Calculated properties

HSE06 on r2SCAN geometries predicts that an In atom (bonded to 5 O; 2.71 Å from the defect) at an O vacancy holding two H (charge +2; as one H on metal and a hydroxyl; the missing O was bonded to 2 In, 1 Ga and 1 Zn; nearest metals Ga at 2.0 Å, In at 2.2 Å, Zn at 2.5 Å, In at 2.5 Å and Zn at 3.2 Å) in amorphous InGaZnO4 (remark: such values missed their lab check, which had only other elements; a learned potential made the glass) has a C_Q (e²qQ/h) of ¹¹⁵In of 325 MHz.